DFT results

Within r²SCAN, Ba2Au3Zn4Sn intermetallic (P-4m2) is found to have an imaginary part of the interband dielectric function at 0.5 eV of 61, an imaginary part of the interband dielectric function at 0.75 eV of 43, an imaginary part of the interband dielectric function at 1 eV of 33, an imaginary part of the interband dielectric function at 1.25 eV of 32, an imaginary part of the interband dielectric function at 1.5 eV of 30 and an imaginary part of the interband dielectric function at 2 eV of 19.